Simulation summary

Within r2SCANh, Be8 Ge7 P16 Ti1 (space group #81) is found to have a bandgap calculated with spin–orbit coupling (SOC) of 1.40 eV, a calculated density of 3.33 g/cm3 and an energy above the convex hull of competing phases of 56 meV per atom.

Within HSE06 hybrid DFT, Ag16 Be8 Ge7 O32 Pb1 (space group #82) is found to have a bandgap calculated with spin–orbit coupling (SOC) of 1.70 eV, a calculated density of 6.51 g/cm3 and an energy above the convex hull of competing phases of 44 meV per atom.

Within HSE06 hybrid DFT, Cu1 Hf2 O32 Sc5 Ta8 (space group #3) is found to have a bandgap calculated with spin–orbit coupling (SOC) of 2.76 eV, a calculated density of 7.68 g/cm3 and an energy above the convex hull of competing phases of 19 meV per atom.

Within HSE06+D3, (NO2)8(PBrF5)(PF6)7 (space group Cmm2) is found to have a bandgap calculated with spin–orbit coupling (SOC) of 2.74 eV, a calculated density of 2.52 g/cm3 and an energy above the convex hull of competing phases of 27 meV per atom.